Computed values

Within PBE0-D3(BJ), the gas-phase reaction Zr(NH2)3(NMe2) → Zr(NH2)3 + NMe2 (remark: not checked against measurements) is found to have a BDE at 298 K of 346.1 kJ mol⁻¹ and an entropy change of the reaction at 298 K and 1 bar of 170 J/(mol K).

a ligand-exchange intermediate for WO2Cl2(g) + AlH3(g) → WH(O)2Cl(g) + AlH2Cl(g) (singlet spin state, old bonds retained alongside the new) was studied in PBE0-D3(BJ)//ωB97X-D3(BJ) (remark: not checked against measurements), where its 298 K enthalpy referenced to the isolated reactants equals -98.2 kJ mol⁻¹.

An ordered monolayer of the sulfonic acid C18H38O3S (R-SO3H → RSO3* + ½ H2, R = octadecyl) on bare Ru(0001) surface (molecular coverage 3.97 nm⁻², 1 per periodic cell) was studied in optB88-vdW on rev-vdW-DF2 geometries (remark: not checked against measurements; noisy by about 0.05 eV), where its bare-substrate work function equals 5.32 eV.

The reaction Mo(NtBu)2(NMe2)2 → C12H29MoN4* + H* (by C-H scission, with the H going to the surface's N; Mo(NtBu)2(NMe2)2 = bis(tert-butylimido)bis(dimethylamido)molybdenum) on bare TiN(100) (1.78 nm² cell, gas at 10 Pa) was studied in transition-state theory on optB88-vdW//r2SCAN+rVV10 (remark: r2SCAN+rVV10 missed its lab check on sticking probabilities; other bonds change too; with estimated vibrations), where its lg(k/s⁻¹) for the reaction starting from the adsorbed state, 250 °C equals -4.6.

A Zn atom (bonded to 3 O and 1 H; to 5 O without the defect; 1.63 Å from the defect) at an O vacancy holding one H (charge -1; as H on metal; the missing O was bonded to 1 In, 1 Ga and 1 Zn; nearest metals Zn at 1.6 Å, Ga at 2.1 Å, In at 2.7 Å, In at 3.6 Å and In at 3.7 Å) in underdense amorphous InGaZnO4 of density 5.24 g/cm³ was studied in DFT-r2SCAN (remark: not checked against measurements; a learned potential made the glass; metals trap two of the electrons, and in HSE06 such forms are almost never as stable as charge +1; includes a lasting rearrangement of the glass; without the cell's charged background, about 0.2 eV higher per unit of positive charge; with the core hole its sign may differ), where its Zn 1s binding energy shift in the initial-state approximation, relative to the Zn mean in the pristine film equals 1.21 eV and its initial-state zinc 1s core-electron binding energy minus that of the same atom without the defect equals 0.95 eV.

Within DFT-r2SCAN, an O atom (bonded to 2 In and 1 Ga; to 1 In and 2 Ga without the defect; 3.38 Å from the defect) at interstitial H (charge -1; as H on metal; nearest metals Zn at 1.6 Å, In at 2.1 Å, Ga at 2.7 Å, In at 2.8 Å and In at 3.3 Å) in amorphous InGaZnO_x (In/Ga/Zn molar ratio 2/2/1) (remark: not checked against measurements; a learned potential made the glass; usually not the lowest form at this charge; includes a lasting rearrangement of the glass; without the cell's charged background, about 0.2 eV higher per unit of positive charge; with the core hole its sign may differ) is found to have an O 1s binding energy shift in the initial-state approximation, relative to the O mean in the pristine film of -0.24 eV and an initial-state oxygen 1s core-electron binding energy minus that of the same atom without the defect of -0.11 eV.

Within r2SCAN+rVV10, a substrate-free HfO2 film with a thickness of 8 cation layers, cut parallel to the (011) plane of the polar Pca21 crystal (polar axis along c, 1 H2O adsorbed on each surface and 1 H⁺ transferred from the positive to the negative surface per 37 Å² cell) (remark: not checked against measurements; sensitive to the arrangement of H; the k-mesh can miss a band edge) is found to have an electron affinity from the bulk CBM at the positive polar surface of 2.48 eV and a bulk-referenced electron affinity (negative polarization face) of 2.14 eV.

Sb6 cluster adsorbed on clean alpha-Al2O3(0001) (unreacted with the surface) was studied in rev-vdW-DF2 (remark: the same calculation in r2SCAN+rVV10 missed its lab check; the flat form isn't level), where its energy of the heaped or upright form less the flat-lying form equals -0.63 eV.

N at the coincidence interface of Ir(111) with N-terminated WC-type TaN(0001) (one solute atom per 1.02 nm², matched at 16:13 surface cells, rotated by 13.9°, TaN strained by 2.7% and 2.7%) was studied in DFT-r2SCAN (remark: not checked against measurements; an idealized interface, with no sites tried inside the TaN; the fracture surfaces are metastable), where its EFS^seg, bulk Ir interstitial site to Ir fracture surface (negative if bound) equals -3.83 eV.

The band of the antisymmetric C-H stretch of CH2 bonded to two C (mixed with the antisymmetric C-H stretch of CH3 bonded to C; one mode per cell) at the reacting site after the step O-H* + Si(nPr)(OMe)3 → O-Si(nPr)(OMe)2* + MeOH on SiO2(101) (α-cristobalite, 4.9 single silanols/nm²) (cell area 1.6 nm²) was studied in rev-vdW-DF2 (remark: not checked against measurements; the product may have lower forms), where its infrared intensity per cell for polarization perpendicular to the surface equals 1.3 km/mol.

Within r2SCAN+rVV10, one H2 molecule in B-doped silica glass with B/Si = 4/15 (simulated as Si30B8O72) (single-cell bottleneck in a ring containing 7 silicon and 7 oxygen atoms, center-to-nearest-atom distance 2.06 Å in the pristine glass, closest approach 2.16 Å between H and O, evaluated at the transition state) (remark: the glass is a bond-switching model) is found to have a highest harmonic frequency of the guest (host atoms fixed) of 4430 cm⁻¹, a 2nd highest harmonic vibrational wavenumber of the guest in the rigid glass of 610 cm⁻¹, a harmonic wavenumber ν̃ of the 3rd highest guest mode in a rigid glass matrix of 450 cm⁻¹, a 4th highest guest harmonic frequency in the frozen-host approximation of 380 cm⁻¹ and a 5th highest guest harmonic frequency in the frozen-host approximation of 280 cm⁻¹.

cyclo[C(CH2CH3)(SiI3)CHCHCHCH]* → EtCp* + SiI3* on Ni/Si-terminated NiSi(111) was studied in optB88-vdW//rev-vdW-DF2 (remark: the same calculation in rev-vdW-DF2 missed its lab check; the saddle is mainly another motion than the bond's breaking; further bonds break past the saddle), where its reaction barrier measured from the adsorbed reactant equals 0.66 eV and its transition-state energy referenced to the vapor-phase reactant equals -1.20 eV.

Within RPBE-D3//r2SCAN+rVV10, SiH(NMe2)3 adsorbed on bare rutile SnO2(110) (molecularly adsorbed at 0.78 per nm²) (remark: not checked against measurements; depends on the slab's thickness; at best metastable, as a reacted form is lower in r2SCAN+rVV10) is found to have an E_ads (negative for stable adsorption) of -1.72 eV.

Sn segregant at the Ti-terminated Cu(111)/TiN(111) coincidence interface (A = 0.66 nm² per solute, coincidence lattice of 4:3 surface meshes, azimuthal rotation 30°, TiN strained by -2.4% and -2.4%) was studied in DFT-r2SCAN (remark: not checked against measurements; an idealized interface, with no sites tried inside the TiN; the conductor would break within itself first), where its ΔE_seg (free surface) for a solute moving from a bulk Cu substitutional site onto the TiN fracture surface, negative if bound equals -1.43 eV.

Within PBEsol ΔSCF on HSE06 geometries, an Al atom (bonded to 3 N at 1.88 to 1.91 Å; 1.9 Å from the defect's centre; 6.0 Å into the Al0.25Ga0.75N from the interface at the Ga face (0001) of Al0.25Ga0.75N) at an N vacancy (charge 0; spin moment 1 μB; 6.1 Å into the Al0.25Ga0.75N from the interface at the N face (000-1) of Al0.25Ga0.75N) in a stack of Al2O3/Al0.25Ga0.75N(0001) stack (remark: atoms' shifts narrowly missed their lab check; one small model of the interface; the glass has partly ordered; includes a move of the unpaired electrons, which photoemission may not show; the frozen core made Al's shifts 12% off in test molecules) is found to have a screening part of the defect-induced Al 2p core-level shift (same atom, with vs. without the defect) of -0.52 eV.

Within r2SCAN+rVV10//rev-vdW-DF2, the CCHCCHO* fragmentation step giving CCHO* + CHC* on an Mo(321) slab (remark: the same calculation in rev-vdW-DF2 missed its lab check) is found to have a reaction barrier measured from the adsorbed reactant of 0.50 eV.

the gas-phase dissociation TaCl4(OPh)⁻ → TaCl4⁻ + OPh was studied in ωB97M-V//ωB97X-D3(BJ) (remark: not checked against measurements; a ground state's spin is unsure), where its ΔE of dissociation at 0 K equals 3.65 eV.

Within r2SCAN+rVV10, P42/nmc tetragonal HfO2 containing 12.5% gadolinium and 12.5% niobium on the metal sites (σ = 0, single SQS configuration, Hf24Gd4Nb4O64) is found to have a Bader charge of Gd (average) of 2.23 e, a Bader charge of Hf (average) of 2.74 e, a Bader charge of Nb (average) of 2.84 e and a Bader charge of O (average) of -1.34 e.

Within PBE0-D3(BJ)/SMD//B3LYP-D4, H2O2-mediated Al–O bond scission in the Al2O3 model cluster Al(OH)F(H2O)-OAl(OH)2(H2O) in water without cleavage of the etchant's O–O bond (3 extra explicit H2O, [etchant] = 1 M, incoming ligand coordinates to the metal first) (remark: this method missed its lab check; the metal has fewer neighbors than in many solids, so may react far more easily than its film; the metal may hold too few waters; ωB97M-V's barriers on metals are below measured ones; forms with a further bridge, which can be much lower, were left out) is found to have a Gibbs energy of activation at 25 °C taken as the largest increase from the reactants or any preceding minimum of 39.8 kJ mol⁻¹ and a log10 of the reaction rate per bond in 1/s from the Eyring equation at 25 °C with 1 M etchant of 5.8.

Ruddlesden-Popper Ca3Hf2O7 ((001) film at 0% biaxial strain, space group Cmc21) was studied in r2SCAN+rVV10 (remark: not checked against measurements), where its average Ca–ligand bond length equals 2.387 Å, its minimum bond length around Ca equals 2.246 Å, its effective CN of Ca atoms equals 5.6, its largest deviation of Ca from its ideal lattice site equals 0.38 Å, its average Hf–ligand bond length equals 2.080 Å and its minimum bond length around Hf equals 2.059 Å.

chromium-doped ZrO2 in the polar Pca2_1 phase, Cr on 12.5% of cation sites with compensating V_O on 3.12% of O sites (stress-free, one Zr28Cr4O62 SQS, most favourable unconstrained ferroelectric reversal path identified in a cell of 32 f.u.) was studied in HSE06 on r2SCAN+rVV10 geometries (remark: not checked against measurements; the saddle is unconfirmed), where its polarization switching barrier equals 43.9 meV per formula unit.

Zr at the coincidence interface of Cu(111) with N-terminated WC-type TaN(0001) (one solute atom per 0.66 nm², matched at 4:3 surface cells, rotated by 30°, TaN strained by -0.6% and -0.6%) was studied in RPBE (remark: the same calculation in r2SCAN missed its lab check; an idealized interface, with no sites tried inside the TaN; the two sides sheared, so it depends on the coverage; the fracture surfaces are metastable), where its Δ(2γ_int) per solute atom in the Rice-Wang model, solute on the TaN fracture surface (negative = embrittling) equals -0.50 eV.

Within transition-state theory on RPBE//r2SCAN+rVV10, the reaction Si2H6(g) → SiH3* + SiH3* (dissociative adsorption) at the two atoms of one dimer (bare Si and bare Si) on otherwise H-covered Si0.5Ge0.5(001)-2×1 (2.46 nm² cell) (remark: r2SCAN+rVV10 missed its lab check on barriers; one random arrangement of the alloy) is found to have a log10 of the rate in s⁻¹ per unoccupied site for gas-phase reactant at 1 Torr crossing the barrier at 400 °C of -5.1, a log10 of the rate in s⁻¹ per unoccupied site for gas-phase reactant at 1 Torr crossing the barrier at 600 °C of -3.5, a log10 of the rate in s⁻¹ per unoccupied site for gas-phase reactant at 1 Torr crossing the barrier at 800 °C of -2.5 and a log10 of the rate in s⁻¹ per unoccupied site for gas-phase reactant at 1 Torr crossing the barrier at 1000 °C of -1.7.

Within optB88-vdW//rev-vdW-DF2, the CH3C(C)CH2* → CH3C(C)CH* + H* step on the Al-terminated γ-TiAl(110) slab (remark: the same calculation in rev-vdW-DF2 missed its lab check) is found to have a reaction barrier measured from the adsorbed reactant of 0.70 eV.